DFT results

formula & space group & system & theory & remark & result \\
\hline
Ru & P6$_{3}$/mmc & substitutional-interstitial Al-B pair (Al on the Ru site), 4.51 Å pair in a 96-site cell, 1 host atom common to both first shells, B–Ru coordination number 6 & r²SCAN & not checked against measurements; the interaction reaches far, so further shells and periodic images may matter & E$_{b}$ (positive if bound) 0.093 eV \\
NiSi & Pnma & Al–Al solute pair (both atoms on Si lattice sites), MnP prototype, 96-site cell, d$_{pair}$ = 2.72 Å, d$_{sites}$ = 2.65 Å, 2 host atoms neighboring both defects & RPBE on rescaled r2SCAN geometries & not checked against measurements & E$_{b}$ (positive if bound) -0.050 eV \\
one O atom on freestanding graphene with a single-ring hole passivated by 6 F atoms, one on each rim atom & - & - & HSE06-D3(BJ) on r2SCAN+rVV10 geometries & barely checked against measurements & BE at the most stable site (vs. gas-phase atom, positive if bound) 2.53 eV; adsorption energy referenced to ½ O$_{2}$, at the deepest site 0.15 eV; energy of the deepest site relative to adsorption on the pristine sheet -0.93 eV \\
Mo & Im-3m & Ta-C pair (Ta on Mo's site and interstitial C), 108-site supercell & r²SCAN & not checked against measurements & E$_{bind}$ for the most energetically favourable geometry found (positive if bound) 0.163 eV \\
Ir & Fm-3m & Mn-C pair (Mn on Ir's site and interstitial C), 108-site supercell & r²SCAN & not checked against measurements; the functionals find different magnetic states & E$_{bind}$ for the most energetically favourable geometry found (positive if bound) 0.311 eV \\
CuAl2 & I4/mcm & O-S pair (interstitial O and interstitial S), θ phase structure, 96-site supercell, 4.47 Å apart, sharing no host neighbours, O beside 4 Al, S beside 4 Al & r²SCAN & not checked against measurements; the lone S has another site of nearly the same energy & E$_{b}$ (positive if bound) -0.179 eV \\
Cu & Fm-3m & Mo-Mo pair (Mo on Cu's site), 108-site supercell & RPBE on rescaled r2SCAN geometries & the same calculation in r2SCAN missed its lab check on indium's pairs in Cu and Ag; the interaction reaches far, so further shells and periodic images may matter & E$_{bind}$ for the most energetically favourable geometry found (positive if bound) 1.166 eV \\
Ta adatom on freestanding pristine 1H-MoS$_{2}$ monolayer, biaxially stretched by 6% & - & - & RPBE on r2SCAN+rVV10 geometries & the same calculation in r2SCAN+rVV10 missed its lab check & binding strength at the deepest site, measured from the isolated atom (positive if bound) 5.37 eV \\
one Cr atom on free-standing single-layer trigonal-prismatic (1H) MoS$_{2}$ with one top-face S vacancy, at 2% biaxial tensile strain & - & - & HSE06+rVV10 on r2SCAN+rVV10 geometries & the same calculation in r2SCAN+rVV10 missed its lab check & binding strength at the deepest site, measured from the isolated atom (positive if bound) 3.17 eV; energy of the lowest-energy site referenced to the adatom on the pristine sheet -1.68 eV \\
Al & Fm-3m & Ti-F pair (Ti on Al's site and F off-centre on a vacant Al site), 108-site supercell, 3.61 Å apart, on lattice sites 4.88 Å apart, sharing 2 host neighbours, F beside 3 Al & PBEsol on rescaled r2SCAN geometries & the same calculation in r2SCAN missed its lab check on indium's pairs in Cu and Ag; may include binding to the vacancy beside F; the interaction reaches far, so further shells and periodic images may matter; may not be converged with the k-mesh & E$_{b}$ (positive if bound) 0.063 eV \\
single Ga atom on free-standing monolayer 1H-WS$_{2}$ with one S of the top layer substituted by O & - & - & rev-vdW-DF2 on r2SCAN+rVV10 geometries & the same calculation in r2SCAN+rVV10 missed its lab check & binding strength at the deepest site, measured from the isolated atom (positive if bound) 1.22 eV; energy at the penetration transition state, referenced to the free atom 4.75 eV; energy of the lowest-energy site referenced to the adatom on the pristine sheet -0.34 eV; energy relative to an adatom on the pristine sheet at the transition state for passing through 5.63 eV \\
Rh & Fm-3m & Cu-N pair (Cu on Rh's site and interstitial N), 108-site supercell, 3.32 Å apart, sharing 3 host neighbours, N beside 6 Rh & r²SCAN & not checked against measurements & E$_{b}$ (positive if bound) 0.176 eV \\
one Cs atom on unsupported 1T-PtSe$_{2}$ monolayer with one missing Pt atom & - & - & r2SCAN+rVV10 & this method missed its lab check; a much deeper state that heals the lattice may be missing & binding strength at the deepest site, measured from the isolated atom (positive if bound) 3.24 eV; E$_{f}$ at the lowest-energy site (μ_Cs = bulk Cs) -2.46 eV; energy of the lowest-energy site referenced to the adatom on the pristine sheet -1.02 eV \\
Re adatom on a free-standing InSe monolayer containing a single top-layer Se vacancy & - & - & r2SCAN+rVV10 & this method missed its lab check & binding strength at the deepest site, measured from the isolated atom (positive if bound) 5.70 eV; energy at the penetration transition state, referenced to the free atom -2.20 eV; E$_{f}$ at the lowest-energy site (μ_Re = bulk Re) 2.26 eV; transition-state energy for passing through the sheet, relative to bulk Re 5.76 eV; energy of the lowest-energy site referenced to the adatom on the pristine sheet -5.05 eV; energy relative to an adatom on the pristine sheet at the transition state for passing through -1.55 eV \\
one Cd atom on substrate-free monolayer 1H-MoSe$_{2}$ with a Mo-centred vacancy including three of its first-shell Se atoms (cut from the top face) & - & - & HSE06+rVV10 on r2SCAN+rVV10 geometries & the same calculation in r2SCAN+rVV10 missed its lab check & binding strength at the deepest site, measured from the isolated atom (positive if bound) 1.48 eV; energy at the penetration transition state, referenced to the free atom -1.23 eV; energy of the lowest-energy site referenced to the adatom on the pristine sheet -1.22 eV; energy relative to an adatom on the pristine sheet at the transition state for passing through -0.97 eV \\
one Sr atom on a free-standing trigonal-prismatic (1H) WS$_{2}$ monolayer missing two adjacent S atoms from its upper face & - & - & HSE06+rVV10 on r2SCAN+rVV10 geometries & the same calculation in r2SCAN+rVV10 missed its lab check & binding strength at the deepest site, measured from the isolated atom (positive if bound) 4.03 eV; energy at the penetration transition state, referenced to the free atom 5.02 eV; energy of the lowest-energy site referenced to the adatom on the pristine sheet -2.98 eV; energy relative to an adatom on the pristine sheet at the transition state for passing through 6.07 eV \\